Mo_N in free-standing monolayer h-BN
functional: r2SCAN+rVV10
remark: the conduction band edge is a weakly bound state; such values missed their lab check
Ec − ε(0/+1): 4.85 eV
Ec − ε(−1/0): 1.35 eV

Ge on Ga's site with added H near the interface of Al2O3 on GaN(0001), 3.5 Å into the GaN from interface 1, the Ga face, (0001), of GaN against Al2O3
functional: r2SCAN
remark: one site in one model; not checked against measurements
binding energy of H relative to a free H atom (positive if bound), charge state +1 before and after binding: -0.18 eV
binding energy with respect to free atomic hydrogen for a Fermi level at the GaN conduction-band edge (positive means favourable): 1.14 eV

gaseous Co(CO)2(NO)(NCMe), name: (acetonitrile)dicarbonyl(nitrosyl)cobalt
functional: ωB97M-V//ωB97X-D3(BJ)
remark: spin-contaminated
E(cation, optimized) − E(cation, neutral geometry): -0.51 eV

Co_Si at the (101) twin boundary of MnP-type NiSi, substituting on the most open Si site, one solute atom per 1.01 nm²
functional: r2SCAN
remark: not checked against measurements; the solute relaxes over 1 Å off that site
E_seg vs. substitutional solute in bulk NiSi (E_seg < 0: segregation favored): -0.07 eV